DFT results

We ran DFT-PBEsol on YCuO3 (Pm-3m) and found that its DOS within ~0.2 eV of E_F is 0.204 states/eV per atom. When Al₃Mo₂Cu (P4/mmm, No. 123) is calculated with PBEsol+SOC, the DOS within ~0.2 eV of E_F is 0.535 states/eV per atom. We ran DFT-HSE06 on Ni₇Ir (P4/mmm, No. 123) and found that its DOS within ~0.2 eV of E_F is 0.326 states/eV per atom, its spin polarization near the Fermi level is -39.27 % and its largest local spin magnetic moment μ_spin is 1.041 μ_B. When RhPd (I41/amd) is calculated with DFT-r2SCAN, the DOS within ~0.2 eV of E_F is 1.661 states/eV per atom and the Fermi-surface average of v_F is 3.122 10⁵ m/s. When BaSrNiSbO₆ (F4̄3m, No. 216) (under biaxial strain of -2% in the (001) plane) is calculated with DFT-PBEsol, the DOS within ~0.2 eV of E_F is 0.174 states/eV per atom, the strain energy is 10.28 meV per atom and the mean biaxial stress (tension positive) is -6.702 GPa. We ran DFT-r2SCAN on WOs₂Ga (P4/mmm, No. 123) and found that its DOS within ~0.2 eV of E_F is 0.496 states/eV per atom, its Fermi-surface average of v_F is 6.035 10⁵ m/s, its G_H is 124.0 GPa, its Young's modulus (Voigt–Reuss–Hill average) is 328.2 GPa, its elastic modulus C11 is 432.1 GPa and its elastic modulus C12 is 223.1 GPa. We ran rSCAN on rock-salt GaTe (Fm3̄m, No. 225) (+1.5% [001] uniaxial strain, lateral dimensions fixed) and found that its DOS within ~0.2 eV of E_F is 0.403 states/eV per atom, its Fermi-surface average of v_F is 11.13 10⁵ m/s, its strain energy is 1.179 meV per atom and its uniaxial tensile stress (negative in compression) is 1.200 GPa. We ran HSEsol on Yb₂PdAuSb₂ (P4̄m2, No. 115) and found that its DOS within ~0.2 eV of E_F is 0.417 states/eV per atom. We ran LAK on Mn₃FePt₄ (P4/mmm, No. 123) (remark: not the ground state) and found that its DOS within ~0.2 eV of E_F is 0.351 states/eV per atom, its spin polarization near the Fermi level is -38.71 % and its largest local spin magnetic moment μ_spin is 4.092 μ_B. We ran DFT-r2SCAN on ThPb (R-3m) (remark: doubtful) and found that its DOS within ~0.2 eV of E_F is 0.766 states/eV per atom and its Fermi-surface average of v_F is 5.166 10⁵ m/s. When ScPt2Pb (Cmcm) is calculated with DFT-PBEsol, the DOS within ~0.2 eV of E_F is 0.467 states/eV per atom, the G_H is 35.33 GPa, the Young's modulus (Voigt–Reuss–Hill average) is 96.35 GPa, the Poisson's ratio ν_H in the Hill approximation is 0.364, the v_L (polycrystal) is 3.439 km s⁻¹ and the transverse wave speed c_T in a polycrystalline solid is 1.592 km s⁻¹. We ran DFT-HSE06 on Cr2Ru (Fd-3m) (at 4.5 GPa) and found that its DOS within ~0.2 eV of E_F is 0.590 states/eV per atom. When RuCo2Pt4Ni (P2/m) is calculated with DFT-r2SCAN, the DOS within ~0.2 eV of E_F is 0.858 states/eV per atom, the spin polarization near the Fermi level is -32.17 % and the largest local spin magnetic moment μ_spin is 2.169 μ_B. When Sr4Ga3Si (Pmm2) is calculated with AM05, the DOS within ~0.2 eV of E_F is 0.741 states/eV per atom. We ran vdW-DF3-opt2 on KCl₂ (Fm3̄m, No. 225) and found that its DOS within ~0.2 eV of E_F is 2.381 states/eV per atom and its Fermi-surface average of v_F is 1.765 10⁵ m/s. When Ti3HfCN3 (P4/mmm) (+1.5% uniaxial strain along [110]) is calculated with DFT-PBEsol, the DOS within ~0.2 eV of E_F is 0.378 states/eV per atom, the strain energy is 3.317 meV per atom and the uniaxial tensile stress (negative in compression) is 6.773 GPa.